DFT results

Q: What does r²SCAN ΔSCF on r²SCAN+rVV10 geometries give for a surface Zn atom (bonded to 4 O; 1.2 Å below the adsorbate-free surface's top heavy atom; one of 3 alike) beside the adsorbed product of the step O-H* + GaEt3 → O-GaEt2* + C2H6 on hydroxylated (0001) surface of wurtzite ZnO with 5.6 bridging OH groups per nm² (surface coverage 0.92 nm⁻²) (remark: its lab check passed, but had no case like this; the slab has an unscreened polarization field; the slab's own field lowers the top's lines by roughly 0.2 eV against the substrate's; its calibration, in a metal, may not carry over; the product may have lower forms)?
A: The core-level Zn 2p3/2 binding energy (from the vacuum level of the adsorbate-free surface, calibrated to one measured line) is 1024.64 eV.

Task: estimate the PBEsol ΔSCF on r²SCAN+rVV10 geometries result for a surface Zn atom (bonded to 3 O, and to Cl of the adsorbate; 1.7 Å below the adsorbate-free surface's top heavy atom) beside intact adsorbed MoO2Cl2 on bare amorphous InGaZnO4 (coverage 0.86 per nm²) (remark: its lab check passed, but had no case like this; one small patch, and a learned potential made the glass; partly dissociated, with a bond stretched by over 18%; its calibration, in a metal, may not carry over; at best metastable, as a reacted form is lower).
Answer: core-level Zn 2p3/2 binding energy (from the vacuum level of the adsorbate-free surface, calibrated to one measured line) 1027.59 eV